First-principles data

Ca3Ni2In3 intermetallic (C2/m), (001) surface, slab: large by RPBE => DFT-RPBE adsorption energy E_ads of H -0.449 eV
B1 SrO by the RPA on a surface (on PBEsol's orbitals, with r2SCAN's relaxation) => surface energy in the random phase approximation 0.68 J m⁻²
LaPd3Pt2 intermetallic (Cmmm) by DFT-LDA => cell volume per atom 18 Å^3/atom
Hf2Sb2H (P-4m2) by r2SCAN meta-GGA => cell volume per atom 19 Å^3/atom
beta-SiB3, Mn_{i} defect by r2SCAN, against HSE06's band edges => defect donor level below the conduction band edge 0.32 eV, min(ET − EV, EC − ET) for the deepest defect level 1.05 eV
hafnium rhodium carbide HfRh3C (Pm-3m) by r2SCAN+rVV10 => theoretical band-gap energy 0.0 eV
Y4Zn3Al (Pmmm) by r2SCAN meta-GGA => rigidity modulus 42 GPa, Young's modulus (Y) 103 GPa
Hf2CSe (P63/mmc) by r2SCAN+rVV10 => ρ_calc 11.84 g/cm^3, signed distance to the hull of all other phases (positive above) -99 meV atom⁻¹, E_coh 7.29 eV per atom, D(EF) 0.14 per eV per atom
RbGe3NbO9 (P-6c2) by the study of doping limits (r2SCAN, against HSE06's band edges) => p-type doping limit relative to the valence band maximum 2.02 eV
Mg8Al intermetallic (C2/m), (110) surface by r2SCAN+rVV10 => specific surface energy 0.8 J m⁻²
K3GeO3NH2 (P-1) by r2SCAN meta-GGA => ρ_calc 2.86 g/cm^3, signed distance to the hull of all other phases (positive above) -16 meV atom⁻¹, E_coh 3.80 eV per atom
CsZr2I9 (P2/c) by r2SCAN+rVV10 => cell volume per atom 42 Å^3/atom